Within r2SCAN, In5AlP4Sb2 (space group Cm) is found to have a shortest distance from Sb to its first shell of neighbours of 2.633 Å and a longest distance from Sb to its first shell of neighbours of 2.831 Å. Within HSE06, Ga2Al3AsSb4 (space group Cm) is found to have a shortest distance from Sb to its first shell of neighbours of 2.644 Å and a longest distance from Sb to its first shell of neighbours of 2.677 Å.